Calculated properties

The reaction ZrCl4 → ZrCl3* + Cl* (dissociative adsorption) on bare β-Si3N4(0001) (1.50 nm² cell) was studied in rev-vdW-DF2//r2SCAN+rVV10 (remark: not checked against measurements; other bonds change too), where its reaction energy relative to the separated reactants equals -5.58 eV.
the reaction Rh(EtCp)(cod)* → Rh(cod)* + (EtCp)* on Rh(111) precovered with 10.2 H per nm² (1.57 nm² cell, cod: 1,5-cyclooctadiene) was studied in harmonic transition-state theory on r2SCAN+rVV10//rev-vdW-DF2 (remark: the same calculation in rev-vdW-DF2 missed its lab check on clean surfaces' barriers; the path may rise further; only an estimate, as no saddle converged; the slab's lower magnetic state isn't used; may be too fast, as any rise to the separated fragments isn't counted), where its log10(k_1/s⁻¹), forward step, T = 200 °C equals 8.3, its log10(k_1/s⁻¹), forward step, T = 300 °C equals 9.0 and its log10(k_1/s⁻¹), forward step, T = 400 °C equals 9.5.
Within HSE06 (partly with r2SCAN force constants) + T-matrix, gallium replacing carbon in 4H-SiC (4H, hexagonal carbon site, neutral defect with 1 unpaired electron) (remark: not checked against measurements; leaves out scattering by the defect's spin or reorientation; rough, as its electronic state depends on the k-points) is found to have a lowest phonon resonance frequency (sharp or broad resonance) in the scattering phase shifts of 3.7 THz.
Within r2SCAN, a Zn atom (bonded to 4 O; 2.87 Å from the defect) at an O vacancy (charge 0; the missing O was bonded to 2 In and 2 Zn; nearest metals Zn at 1.5 Å, In at 1.9 Å, In at 2.0 Å, Zn at 2.9 Å and Zn at 3.5 Å) in amorphous In-Ga-Zn oxide (In:Ga:Zn = 5:1:3) (remark: such values missed their lab check; a learned potential made the glass; the structure isn't a minimum in HSE06) is found to have a ⁶⁷Zn quadrupole coupling constant (C_Q) of 21.5 MHz and a η (EFG) of 0.32.
Within r2SCAN+rVV10//rev-vdW-DF2, H2O2 adsorbed on the (111) face of iridium with an existing adlayer of 3.1 acac/nm² (1.61 nm² cell, acac: acetylacetonate) (remark: the same calculation in rev-vdW-DF2 missed its lab check on clean surfaces; the layer has a lower arrangement that the search missed; the search may have missed a lower arrangement of the layer) is found to have an adsorption energy ΔE_ads (exothermic negative) of -0.57 eV.
Within transition-state theory on rev-vdW-DF2//r2SCAN+rVV10, the reaction Mg(C5H5)2(g) → MgC5H5* + C5H5* (dissociative adsorption; MgC5H5 goes to the P atom and C5H5 to the Ga atom) at two bonded surface atoms (bare Ga and bare P) on bare GaP(110) surface (surface supercell of 1.25 nm²) (remark: r2SCAN+rVV10 missed its lab check on barriers) is found to have a log k (base 10, s⁻¹) referenced to the adsorbed state, T = 400 °C of 4.5, a log k (base 10, s⁻¹) referenced to the adsorbed state, T = 550 °C of 6.0 and a log k (base 10, s⁻¹) referenced to the adsorbed state, T = 700 °C of 7.1.
Within RPBE//r2SCAN+rVV10, the reaction O-H* + AlCl3 → O-AlCl2* + HCl (first ligand exchange) on hydroxylated monoclinic ZrO2(-111), with 4.5 bridging OH per nm² (1.33 nm² cell) (remark: not checked against measurements) is found to have a reaction energy from separated reactants to separated products of -1.11 eV.
The reaction O-Ta(NMe2)4* + NH2 → O-Ta(NMe2)3(NMeCH2)* + NH3 (hydrogen abstraction by a radical; following O-H* + Ta(NMe2)5 → O-Ta(NMe2)4* + HNMe2; the grafted Ta is bonded to one O of the surface) on α-cristobalite SiO2(101) at a hydroxyl coverage of 4.9 nm⁻² (one OH per silanol Si) (simulation cell of area 1.63 nm²) was studied in r2SCAN+rVV10 (remark: charges from the smooth valence density), where its AIM charge of the reacting C atom in the transition structure equals 0.46 e, its AIM charge of the reacting H atom in the transition structure equals 0.14 e and its AIM charge of the reacting N atom in the transition structure equals -0.96 e.
the Sc-decorated Σ5 (310)[001] symmetric tilt grain boundary in bcc Mo (substitutional (Mo replaced), solute loading 1.27 atoms per nm²) was studied in LAK + Landauer transport (remark: the same calculation in r2SCAN missed its lab check on pure metals' clean boundaries; may not be converged), where its excess specific resistance relative to the clean boundary equals 0.139 fΩ m², its resistance-area product equals 0.842 fΩ m², its mean reflection coefficient for electrons equals 49.9 % and its area-normalised Landauer conductance, G/A equals 0.5926 ×10¹⁵ S/m².
Within DD-PBE0 on HSE06 geometries, Ti on Al's site next to Zr on Al's site in wurtzite AlN in P63mc (charge -1, spin 1/2, about Cs symmetry, nucleus: Al with 4 N at 1.87 to 1.88 Å, 2.83 Å from the atom with the most spin, mean of 2 alike) (remark: the ground state is unsure; the isotropic part lacks core polarization) is found to have an isotropic ²⁷Al HFCC of 9.47 MHz and a ²⁷Al anisotropic hyperfine constant b (A∥ = a + 2b) of 1.31 MHz.
Within HSE06, gallium replacing aluminum neighboring lanthanum replacing aluminum in alpha-Al2O3 (charge -1, spin 1/2, about C1 symmetry, nucleus: O with 3 Al at 1.79 to 1.91 Å and 1 Ga at 2.00 Å, 2.0 Å from the atom with the most spin) (remark: this charge is never the stable one) is found to have a net p-electron spin within the atom's projector augmented-wave sphere of 0.069 electrons.
a single H adatom on Os(0001) was studied in RPBE (remark: not checked against measurements), where its adsorption energy relative to the free atom (negative = bound) equals -2.695 eV.
Within HSE06 on r2SCAN geometries, P63mc GaN containing 2.7×10²¹ cm⁻³ of Sb_N substitutional defects (6.25% of N sites) (regularly spaced neutral dopants, constrained to the pristine r2SCAN cell, no SO coupling) (remark: not checked against measurements; the valence band edge is ill-defined) is found to have a shift of the lowest VBM sublevel (doped − undoped) of -0.220 eV, a lowest-sublevel spectral weight of the split valence band edge E_v of 65 %, a doping-induced shift of the second-lowest sublevel of the split valence band edge of 2.306 eV and a weight of the second-lowest split VBM level in the spectral function of 17 %.
an extra Au atom in amorphous Ta50C25N25 (relaxed from the largest voids, mean over sites) was studied in PBEsol on r2SCAN geometries (remark: not checked against measurements; a learned potential made the glass; an estimate, as the glass settled further at some sites), where its dissolution energy relative to bulk Au equals 1.28 eV.
Within r2SCAN, cubic Al2Pt in Fm-3m (CaF2 structure, [100] tensile test at a constant negative hydrostatic pressure of magnitude 2 GPa, other stresses relaxed, stress and strain zeroed at that pressure) is found to have a transverse strain along [010] at 1% tensile strain of -0.4 %, a transverse strain along [010] at 2.5% tensile strain of -0.9 %, a transverse strain along [010] at 5% tensile strain of -1.9 % and a transverse strain along [010] at 7.5% tensile strain of -2.8 %.
Within HSE06-D3(BJ)//r2SCAN+rVV10, the reaction O-H* + SiMe3(NHSiMe3) → O-SiMe3* + SiMe3(NH2) (first ligand exchange) on non-crystalline InGaZnO4 bearing 6.9 surface OH groups per nm² (simulation cell of area 1.16 nm²) (remark: r2SCAN+rVV10 missed its lab check on barriers; one patch of a glass that a learned potential made) is found to have a barrier height ΔE‡ referenced to the adsorbed reactant state of 1.24 eV, a TS energy relative to isolated reactants of -0.24 eV, a reverse activation energy relative to the adsorbed products of 1.75 eV and an overall activation energy (maximum energy increase from any state to any later state, including desorption) of 1.24 eV.
Within rev-vdW-DF2, CCHCH2CHCCH2CH2CO* → CCHCH2CHCCHCH2CO* + H* on Pt(111) (remark: this method missed its lab check) is found to have a reaction barrier measured from the adsorbed reactant of 1.01 eV.
Within rev-vdW-DF2, SiCl2 adsorbed on the N-precovered (4.8 nm⁻²), Si-terminated (112) surface of tetragonal WSi2 (A = 1.24 nm²) (remark: the surface itself rearranges; the layer has a lower arrangement that the search missed) is found to have a net atoms-in-molecules (AIM) charge of the adsorbate of -0.22 e, a change in surface work function after adsorption of 0.27 eV and a highest unscaled harmonic adsorbate frequency ω_max of 487 1/cm.
the gas-phase dissociative ionization e⁻ + As(NEtMe)2(OH) → As(NEtMe)(OH)⁺ + NEtMe + 2 e⁻ was studied in ωB97M-V//ωB97X-D3(BJ) (remark: not checked against measurements), where its thermodynamic energy threshold E_thr at 0 K equals 8.74 eV.
the reaction of gaseous Ni(CH2CHCH2)2 with 14/15 Si3H8(g) to give solid NiSi2, 4/5 SiH3CH2CHCH2(g), 9/5 C2H4(g) and 29/15 H2(g) was studied in RPBE//rev-vdW-DF2 (remark: this method missed its lab check, putting depositions too far uphill), where its ΔE_rxn (electronic) equals -1.84 eV, its reaction free energy at 200 °C with each gas at 1 bar equals -3.31 eV, its reaction free energy at 300 °C with each gas at 1 bar equals -3.61 eV and its reaction free energy at 400 °C with each gas at 1 bar equals -3.91 eV.
Arsenic replacing magnesium in cubic ordered Mg0.75Cd0.25Te in P-43m (ordered compound, μ_i set to the pure elements) was studied in rev-vdW-DF2 with HSE06 band edges (remark: not checked against measurements), where its midgap formation energy equals 2.96 eV and its thermodynamically stable charge state at E_F = E_VBM + E_g/2 equals 1 e.
the reaction Ti(N(CH3)2)2Cl2* → Ti(N(CH3)2)Cl2* + N(CH3)2* on Al-terminated Al3Ti(110) precovered with 7.1 CH3 per nm² (1.4 nm² cell) was studied in harmonic transition-state theory on RPBE//rev-vdW-DF2 (remark: the layer has a lower arrangement that the search missed; the layer rearranges into a higher form than its reference, and a lower one may exist; the search may have missed a lower arrangement of the layer; the layer is metastable; only an estimate, as no saddle converged; may be too fast, as any rise to the separated fragments isn't counted), where its log10 of the reactive sticking coefficient at 300 °C, neglecting site blocking by the layer equals -58.1.
Within optB88-vdW//rev-vdW-DF2, SiOC(CH3)(CHC(CH3)(O)) adsorbed on Co/Si-terminated CoSi2(110) (remark: the same calculation in rev-vdW-DF2 missed its lab check) is found to have a formation energy w.r.t. CH4(g) + H2O(g) + SiH4(g) + H2(g) of 3.62 eV.
Within RPBE ΔSCF on r2SCAN+rVV10 geometries, a surface Cu atom (bonded to H and 8 Cu, and to Si of the adsorbate; 0.1 Å above the adsorbate-free surface's top heavy atom; one of 4 alike) beside reacted Si2H6 (split into 2 × SiH3 (on Cu)) on bare Cu(100) surface (coverage 0.99 × 10¹⁴ cm⁻²) (remark: its lab check passed, but had no case like this; other products may be lower) is found to have a BE(Cu 2p3/2) relative to the Fermi edge with single-line experimental calibration of 933.03 eV and a Cu 2p3/2 binding energy shift relative to the substrate peak of 0.22 eV.
the gas-phase dissociative electron attachment e⁻ + Mo(MeCp)(NO) → Mo(NO) + MeCp⁻ was studied in CCSD(T)//ωB97X-D3(BJ) (remark: not checked against measurements; some of this molecule's thresholds have a large triples correction; a ground state's spin is unsure; spin-contaminated), where its thermodynamic energy threshold E_thr at 0 K equals 2.15 eV.
Within HSE06, tin replacing arsenic in ZB GaAs (charge 0, spin 1/2, about C1 symmetry, nucleus: As with 4 Ga at 2.45 to 2.47 Å, 3.99 Å from the atom with the most spin) (remark: probably depends on the cell's size; sensitive to the k-mesh; rough, as it's sensitive to the k-mesh) is found to have a ⁷⁵As NQCC of -5.35 MHz and a quadrupole asymmetry parameter of 0.72.
Within r2SCAN with HSE06 band edges, rhenium replacing silicon in orthorhombic Si2CN4 in Aea2 is found to have a highest stable defect charge state of 2 e.
Within PBEsol, S_Nb at the 1/2⟨111⟩ edge dislocation in cubic Nb in Im-3m (1/2⟨111⟩(110) slip system, dislocation line along ⟨112⟩, one defect every 8.0 Å along the dislocation) is found to have a bulk value of the shortest S bond length of 2.55 angstrom and a q_Löwdin(S), bulk of -0.10 e.
Within rev-vdW-DF2 on r2SCAN+rVV10 geometries, the reaction La-O + CH3OH → La-OCH3 + H-O of one molecule with one La-O bond in La2Si2O7 in the amorphous state (lowest among the bonds of this kind examined) (remark: barely checked against measurements; a learned potential made the glass; probably about 0.2 eV too low, to judge by coupled cluster on molecules; the search is unsure in glasses with a metal; the molecule may have easier ways to react) is found to have an energy of the transition state with respect to the separated reactants (free molecule and glass) of -0.42 eV.
Within PBEsol on HSE06 geometries, Os on In's site in bixbyite In2O3 in Ia-3 (charge +3, spin 1, on the In site with 6 O at a mean 2.19 Å, about C2 symmetry, nucleus: O with 1 Os at 1.85 Å and 3 In at 2.38 to 2.44 Å, 1.85 Å from the atom with the most spin, mean of 2 alike) is found to have an isotropic ¹⁷O HFCC of -2.54 MHz, an anisotropic part b of the ¹⁷O hyperfine interaction (A∥ = a_iso + 2b) of -8.43 MHz, a ¹⁷O quadrupole coupling constant of -5.08 MHz and a spin density integrated over the atom's Voronoi cell of 0.133 electrons.
Within TASK on r2SCAN geometries, GaSb (F-43m) with In on 3.12% of the Ga sites (5.5×10²⁰ cm⁻³) (periodic array of neutral dopants, at the undoped r2SCAN+rVV10 lattice, no spin-orbit coupling) (remark: not checked against measurements) is found to have a host-band free-carrier count per dopant of 0.00.
polar orthorhombic (Pca21) ZrO2 with Ti on 12.5% of the cation sites (clamped to the polar phase's (001) plane at +2% biaxial strain, in its own lowest orientation, one quasi-random Zr28Ti4O64 cell) was studied in PBEsol (remark: not checked against measurements), where its calculated bandgap energy (counting any defect levels) equals 3.04 eV.